CsO2I (space group C2/c) by AM05 -> directionally averaged hole effective mass (harmonic mean) 1.702 m₀
Sc4GeSe3 (space group P2/c) by PET-OMAD-S (machine-learned potential) -> incompressibility 79 GPa
H4SnNBr3 (space group R3) by LAK -> volume 23.4 Å³ per atom
V2MoAl intermetallic (space group P4_2/mmc), -1% uniaxial strain along [110] by GGA-PBEsol -> volume 13.9 Å³ per atom
Mg4Rh2PtAu intermetallic (space group R-3m) by HSE -> calculated band gap Eg 0.00 eV
HgGaCl4 (mercury gallium chloride) (space group P-1) by DD-PBE0 -> calculated band gap Eg 5.06 eV
PtNi2Ge4 (platinum nickel germanide) (space group R-3m), -1.2% biaxial strain in the (0001) plane by HSE -> calculated band gap Eg 0.00 eV
SrCaO2 (strontium calcium oxide) (space group R-3m), -1% biaxial strain in the (0001) plane by r²SCAN -> volume 15.3 Å³ per atom
Ru3Al2Co7 intermetallic (space group P3m1) by GGA-PBEsol -> magnetic moment per atom 0.65 μB/atom
RbCr5S8 (rubidium chromium sulfide) (space group C2/m), +1.5% biaxial strain in the (001) plane by mTASK -> largest single-site spin moment (m_max) 3.429 μB
Te2O2SeS (space group Pm), +2% biaxial strain in the (001) plane, other dimensions held by LDA -> electron effective mass 0.27 m₀
BeHg3S4 (beryllium mercury sulfide) (space group P-43m), at 2 GPa by rMGGAC -> energy at which optical absorption first reaches 10 per micrometre 2.973 eV, optical reflectance for 589 nm light 21.80 %, 589 nm refractive index 2.731, extinction coefficient k at 589 nm 0.221, 193 nm refractive index 2.279, extinction coefficient k at 193 nm 1.448
Cd4SnSiO8 (space group P2/m) by SevenNet-l3i5+D3(BJ) (machine-learned potential) -> E_form -1.54 eV atom⁻¹
MnMoAs2 (manganese molybdenum arsenide) (space group Pmn2_1), spins up-down-up-down by r²SCAN -> magnetic moment per atom 0.00 μB/atom
NiTi2S4 (nickel titanium sulfide) (space group C2/m), at 2 GPa by GFN1-xTB (tight binding) (remark: doubtful: it relaxed to a cell whose proportions differ from the given one's by over 8%) -> DOS within ~0.2 eV of EF 2.407 states/eV per atom
Rb2AgNbO4 (rubidium silver niobium oxide) (space group I-42m) by HSE -> electron effective mass 0.59 m₀